Simulation summary

With MACE-MPA-0 (machine-learned potential), we obtain for the rhombohedral Al2As2In3P3 (11-20) surface [R3m, no. 160] (t_film = 4.1 Å) a surface energy γ of 0.48 J m⁻².